[MACE-MPA-0 (machine-learned potential)] Ni2Cu3 (C2/m): incompressibility = 152 GPa
[GGA-PBE] RuRh2Al3 (P-3m1): incompressibility = 201 GPa
[MACE-MPA-0 (machine-learned potential)] GaAlGeO5 (Pc): incompressibility = 116 GPa
[SevenNet-l3i5 (machine-learned potential)] Ca3GaAl2Sb (Imm2): incompressibility = 39 GPa
[GGA-PBE] TiIrO4 (Cmmm): incompressibility = 238 GPa
[MACE-MPA-0 (machine-learned potential)] Mg2SiGeO6 (Cm): incompressibility = 140 GPa
[PET-MAD-S 1.6 (machine-learned potential)] TiNbSi4 (F222): incompressibility = 147 GPa
[GGA-PBEsol] HfTaB4 (Immm): incompressibility = 293 GPa
[rev-vdW-DF2] LaSnPb2 (P4/mmm): incompressibility = 48 GPa
[PET-OMat-S (machine-learned potential)] HfZr2N3 (P-3m1): incompressibility = 241 GPa
[rVV10] Se (C2): incompressibility = 26 GPa [expt.: Se (phase not stated): bulk modulus 9.1 GPa (298 K, isothermal)]
[GGA-PBE] Pb (Fm-3m): incompressibility = 41 GPa [expt.: bulk modulus 44 GPa (approximate value)]
[PET-OMAD-S+D3(BJ) (machine-learned potential)] MgCdZn2SeTe3 (Pm): incompressibility = 50 GPa
[GFN1-xTB (tight binding)] SnSi6Ge7 (C2): incompressibility = 76 GPa
[GGA-PBEsol] InAl2N2P (P3m1): incompressibility = 124 GPa
[MACE-MPA-0 (machine-learned potential)] ordered GaAs0.75P0.25 (P-43m): incompressibility = 71 GPa
[PET-OMat-S (machine-learned potential)] CoNiAlIn (I4/mmm): incompressibility = 140 GPa
[GGA-PBE] TiHfNbC3 (P3m1): incompressibility = 261 GPa
[PET-OMat-S (machine-learned potential)] CoNiFe14N4 (I4/mmm): incompressibility = 140 GPa
[r2SCAN meta-GGA] ordered Sn0.375Si0.625 (P-43m): incompressibility = 70 GPa
[PET-OMat-S (machine-learned potential)] HfTiGe2Si2 (F222): incompressibility = 121 GPa
[r2SCAN+D3(BJ)] HfPtS4 (C2/m): incompressibility = 37 GPa
[GGA-PBEsol] PdSeS (P21/c): incompressibility = 43 GPa
[MACE-MPA-0 (machine-learned potential)] InAlGa2Sb4 (Pmm2): incompressibility = 47 GPa
[GGA-PBE] Cu3NbSe3S (R3m): incompressibility = 36 GPa
[MACE-MPA-0 (machine-learned potential)] Ta2MoCo (Fm-3m): incompressibility = 243 GPa
[GGA-PBE] RhNiPb4 (I422): incompressibility = 73 GPa
[MACE-MPA-0+D3(BJ) (machine-learned potential)] In3Ga3Se5Te (Cm): incompressibility = 30 GPa
[MACE-MPA-0 (machine-learned potential)] Cd2HgZn2Te5 (Cm): incompressibility = 38 GPa
[PET-OMAD-S+D3(BJ) (machine-learned potential)] Bi2Sb2S3Te2Se (Cm): incompressibility = 40 GPa
[MACE-MPA-0 (machine-learned potential)] CoNiTe4 (P-3m1): incompressibility = 48 GPa
[SevenNet-0 (machine-learned potential)] elpasolite K2LiAlF6: incompressibility = 50 GPa